Calculated properties

Ba2GeTe2Se2 (P21/m), for T = 600 K; r2SCAN+rVV10; phonon frequency below which 50% of the heat is carried: 24 cm^-1; phonon frequency below which 90% of the heat is carried: 80 cm^-1